With rev-vdW-DF2, we obtain for Cu(C$_{2}$H$_{5}$) adsorbed on Al/Cu-terminated η2-CuAl (001) (b < c < a axis convention) a shortest bond from adsorbate Cu to surface Al of 2.46 Å, a shortest bond from adsorbate Cu to surface Cu of 2.49 Å, a shortest bond from adsorbate C to surface Al of 2.17 Å, a Cu-C bond length within the adsorbate of 2.11 Å, a longest C-H bond length within the adsorbate of 1.12 Å and a C-C bond length within the adsorbate of 1.53 Å.